Computed values

| Formula | System | Method | Remark | Intrinsic-atomic-orbital (IAO) charge of O (ground state) [e] |
|---|---|---|---|---|
| SiO2 layer on the (111) surface of silicon | O atom (bonded to 2 Si at 1.59 to 1.78 Å with an angle of 120°; 2.3 Å from the defect's centre; 5.8 Å into the amorphous SiO2 from the other interface) at interstitial H (charge -1; 6.0 Å into the amorphous SiO2 from the interface) in a stack | HSE06 | one small model of the interface | -0.94 |
| GeO2 layer on the (001) surface of germanium | O atom (bonded to 2 Ge at 1.72 to 1.73 Å with an angle of 158°; 3.6 Å from the defect's centre; 2.9 Å into the amorphous GeO2 from the interface) at a Ge dangling bond (backed by two Ge and one O) with added F (charge 0; 0.1 Å into the Ge from the interface) in a stack | HSE06 | one small model of the interface | -0.85 |
| a-SiO2/a-InGaZnO4 stack | O atom (bonded to 1 Si at 1.59 Å and 1 Zn at 1.88 Å with an angle of 134°; 1.7 Å from the defect's centre; 0.7 Å into the amorphous InGaZnO4 from the interface) at interstitial H (charge +1; 2.5 Å into the amorphous InGaZnO4 from the interface) in a stack | HSE06 | one small model of the interface | -1.07 |
| HfO2/SiO2 on Si0.75Ge0.25(001) strained to Si | O atom (bonded to 2 Si at 1.62 to 1.66 Å with an angle of 137°; 3.0 Å from the defect's centre; 0.8 Å into the amorphous SiO2 from the Si0.75Ge0.25/SiO2 interface at the channel's lower face) at a Si dangling bond (backed by two Ge and one O) with added OH (charge 0; 0.4 Å into the amorphous SiO2 from the Si0.75Ge0.25/SiO2 interface at the channel's lower face) in a stack | HSE06 | one small model of the interface; the alloy is an ordered stand-in | -0.90 |
| a-HfO2/a-In3GaZn2O8 stack | O atom (bonded to 1 O at 1.47 Å and 2 Hf at 2.16 to 2.20 Å; bonded to the added O; 0.1 Å into the amorphous HfO2 from the interface) at interstitial O (charge 0; 0.4 Å into the amorphous In3GaZn2O8 from the interface) in a stack | HSE06 | one small model of the interface | -0.46 |
| a-HfO2/a-Al2O3 stack | O atom (bonded to 1 H at 1.02 Å and 2 Al at 1.77 to 1.83 Å; bonded to the added H; 4.1 Å into the amorphous Al2O3 from the interface) at interstitial H (charge +1; 4.9 Å into the amorphous Al2O3 from the interface) in a stack | HSE06 | one small model of the interface | -0.81 |
| monoclinic HfO2(001) on amorphous SiO2 | O atom (bonded to 2 Hf at 1.90 to 1.94 Å with an angle of 137°; 2.7 Å from the defect's centre; 0.9 Å into the monoclinic HfO2 from the interface) at an O vacancy (charge 0; 3.5 Å into the monoclinic HfO2 from the interface) in a stack | HSE06 | one small model of the interface | -0.67 |
| GaN(0001) with an overlayer of Al2O3 | O atom (bonded to 3 Al at 1.82 to 1.88 Å; 4.3 Å from the defect's centre; 4.4 Å into the amorphous Al2O3 from the interface at the N face (000-1) of GaN) at interstitial H (charge +1; 2.6 Å into the amorphous Al2O3 from the interface at the Ga face (0001) of GaN) in a stack | HSE06 | one small model of the interface; the glass has partly ordered | -0.90 |
| (001) silicon with ZrO2 over an interlayer of SiO2 | O atom (bonded to 2 Si at 1.59 to 1.67 Å with an angle of 138°; 1.6 Å from the defect's centre; 0.1 Å into the Si from the Si/SiO2 interface at the channel's lower face) at a Si dangling bond (backed by two Si and one O) (charge +1; 1.0 Å into the Si from the Si/SiO2 interface at the channel's lower face) in a stack | HSE06 | one small model of the interface | -0.86 |
| HfO2/nitrided SiO2 on Si(001) | O atom (bonded to 2 Si at 1.64 to 1.66 Å with an angle of 139°; 2.0 Å from the defect's centre; 0.1 Å into the Si from the Si/SiO2 interface at the channel's lower face) at a Si dangling bond (backed by two Si and one O) with added F (charge 0; 0.2 Å into the amorphous SiO2 from the Si/SiO2 interface at the channel's lower face) in a stack | HSE06 | one small model of the interface | -0.88 |
| SiO2 on 4H-SiC(11-20) | O atom (bonded to 2 Si at 1.64 to 1.65 Å with an angle of 144°; 2.4 Å from the defect's centre; 3.9 Å into the amorphous SiO2 from the interface) at an O vacancy (charge 0; 3.9 Å into the amorphous SiO2 from the interface) in a stack | HSE06 | one small model of the interface | -0.91 |